Simulation summary

polar orthorhombic (Pca21) Hf0.5Zr0.5O2 with N on 3.12% of the anion sites and compensating vacancies on 1.56% of the O sites, (111) film, 0% biaxial strain, Hf16Zr16O61N2 SQS cell, single domain, axis 1 = long axis, axis 3 ∥ P (fluorite reference) by LDA (remark: not checked against measurements) → elastic constant C44 86 GPa, elastic constant C55 91 GPa, elastic constant C66 125 GPa
Ca,Mo-codoped polar orthorhombic ZrO2 (Pca2₁) with 6.25% Ca and 6.25% Mo on the cation sites, zero external stress, one Zr28Ca2Mo2O64 SQS supercell, one domain, index 1 for the long axis and 3 for the polar axis, pointing along P relative to fluorite by HSE06 (remark: not checked against measurements) → elastic constant C44 73 GPa, elastic constant C55 51 GPa, elastic constant C66 90 GPa
Hf0.25Zr0.75O2:Mg (Pca2₁, 3.12% cation-site substitution, 1.56% of O sites vacant for charge balance), zero external stress, one Zr24Hf7MgO63 SQS supercell, one domain, index 1 for the long axis and 3 for the polar axis, pointing along P relative to fluorite by LDA (remark: not checked against measurements) → elastic constant C44 82 GPa, elastic constant C55 85 GPa, elastic constant C66 121 GPa
HfO2:Y (Pca2₁, 12.5% cation-site substitution, 3.12% of O sites vacant for charge balance), (111) film, -2% biaxial strain, Hf28Y4O62 SQS cell, single domain, axis 1 = long axis, axis 3 ∥ P (fluorite reference) by r2SCAN+rVV10 (remark: not checked against measurements) → elastic constant C44 83 GPa, elastic constant C55 77 GPa, elastic constant C66 111 GPa
Hf0.75Zr0.25O2:Mg (Pca2₁, 6.25% cation-site substitution, 3.12% of O sites vacant for charge balance), zero external stress, one Hf23Zr7Mg2O62 SQS supercell, one domain, index 1 for the long axis and 3 for the polar axis, pointing along P relative to fluorite by HSE06 (remark: not checked against measurements) → elastic constant C44 81 GPa, elastic constant C55 77 GPa, elastic constant C66 106 GPa
polar orthorhombic (Pca21) HfO2 with Y on 3.12% of the cation sites and H on 1.56% of the anion sites, stress-free, one quasi-random Hf31YO63H cell, single domain, axis 1 the long one and 3 along the polarization as counted from fluorite by PBEsol (remark: not checked against measurements) → elastic constant C44 89 GPa, elastic constant C55 89 GPa, elastic constant C66 129 GPa
La–Sc co-doped polar o-phase ZrO2 (Pca2_1) with La on 3.12% and Sc on 3.12% of cation sites, compensated by vacancies on 1.56% of O sites, zero external stress, one Zr30LaScO63 SQS supercell, one domain, index 1 for the long axis and 3 for the polar axis, pointing along P relative to fluorite by HSE06 (remark: not checked against measurements) → elastic constant C44 84 GPa, elastic constant C55 74 GPa, elastic constant C66 108 GPa
polar o-Hf0.5Zr0.5O2 co-doped with cation-site Al (6.25%) and anion-site H (3.12%), zero external stress, one Hf15Zr15Al2O62H2 SQS supercell, one domain, index 1 for the long axis and 3 for the polar axis, pointing along P relative to fluorite by PBEsol (remark: not checked against measurements) → elastic constant C44 80 GPa, elastic constant C55 72 GPa, elastic constant C66 109 GPa
Hf0.5Zr0.5O2:Mg (Pca2₁, 6.25% cation-site substitution, 3.12% of O sites vacant for charge balance), (111) film, -2% biaxial strain, Hf15Zr15Mg2O62 SQS cell, single domain, axis 1 = long axis, axis 3 ∥ P (fluorite reference) by PBEsol (remark: not checked against measurements) → elastic constant C44 73 GPa, elastic constant C55 78 GPa, elastic constant C66 95 GPa
Hf0.5Zr0.5O2:Ho (Pca2₁, 12.5% cation-site substitution, 3.12% of O sites vacant for charge balance), zero external stress, one Hf14Zr14Ho4O62 SQS supercell, one domain, index 1 for the long axis and 3 for the polar axis, pointing along P relative to fluorite by r2SCAN+rVV10 (remark: not checked against measurements) → elastic constant C44 74 GPa, elastic constant C55 63 GPa, elastic constant C66 100 GPa
Al,V-codoped polar orthorhombic ZrO2 (Pca2₁) with 3.12% Al and 3.12% V on the cation sites, zero external stress, one Zr30AlVO64 SQS supercell, one domain, index 1 for the long axis and 3 for the polar axis, pointing along P relative to fluorite by r²SCAN (remark: not checked against measurements) → elastic constant C44 73 GPa, elastic constant C55 61 GPa, elastic constant C66 97 GPa
polar o-Hf0.5Zr0.5O2 co-doped with cation-site Sc (6.25%) and anion-site Cl (3.12%), zero external stress, one Hf15Zr15Sc2O62Cl2 SQS supercell, one domain, index 1 for the long axis and 3 for the polar axis, pointing along P relative to fluorite by PBEsol (remark: not checked against measurements) → elastic constant C44 80 GPa, elastic constant C55 82 GPa, elastic constant C66 117 GPa